Simulation summary

With HSE06, we obtain for ReAlGe [P4/nmm] (same cell size and shape as ReAlSi) a calculated band gap of 0.79 eV.

With PBEsol, we obtain for YNbGe [P4/nmm] a calculated band gap of 0.00 eV.

With GW (G₀W₀@r2SCAN), we obtain for GaPbIO6 [P312] a calculated band gap of 4.07 eV.

Calculations on ordered AlP0.25As0.75 [R3m] (+2% equibiaxial strain in (0001)) with WC yield a calculated band gap of 1.22 eV.

With HSE06, we obtain for Rb2NaScCl6 [Fm-3m] a calculated band gap of 5.58 eV.

With RS-DDH, we obtain for Sn2HfO4 [P42/mbc] a calculated band gap of 3.09 eV.

Calculations on ZnIn2 [Cmmm] (same cell size and shape as MgIn2) with vdW-DF3-opt1 yield a calculated band gap of 0.00 eV.

With B3PW91, we obtain for K2Mg2PBi [P4mm] a calculated band gap of 1.79 eV.